compound & space group & system & theory & remark & result \\
\hline
Ba$_5$AuAg$_4$ & P4/mmm & (110) facet, 11.3 Å thick & r²SCAN+rVV10 & - & work function Φ 2.40 eV \\
Sr$_3$Mg$_2$In$_9$ & C2/m & $\mathrm{Si_{In}}$ (8-fold site), substitution level 1/18 & SG4 & - & D(E) averaged from about 0.4 eV below to about 0.4 eV above E$_F$ 0.398 states/eV per atom \\
In3Al2As4Sb & Imm2 & (100) surface, 8.5 Å film & HISS & doubtful: it includes the strain energy of another functional's geometry & surface energy γ 0.64 J/m2 \\
Fe2PtCo4Ni2 & C2/m & - & GGA-PBEsol & - & net spin moment 1.49 μB/atom \\
Nb$_2$AlC MAX phase & - & $\mathrm{Ni_{Al}}$, substitution level 1/8 & mBEEF & doubtful: it includes the strain energy of another functional's geometry & ΔE$_{sub}$ 1.52 eV \\
SrPb$_2$Te$_3$ & Immm & - & r²SCAN & - & formation energy per atom -1.01 eV/atom \\
Ag$_2$SnTiS$_4$ & Pmn2$_1$ & $\mathrm{Bi_{Sn}}$, substitution level 1/4 & r²SCAN & - & lattice parameter a 9.032 angstrom; lattice constant b 6.584 angstrom; c-axis lattice parameter 6.453 angstrom; ⟨d$_{NN}$⟩ (dopant site, 4-fold coordination) 2.760 angstrom; relative change in volume per atom 0.229 % \\
SnGe$_2$ & Pmm2 & $\mathrm{In_{Sn}}$ (site 2 of 4), substitution level 1/8 & GGA-PBEsol & - & D(E) averaged from about 0.4 eV below to about 0.4 eV above E$_F$ 0.119 states/eV per atom \\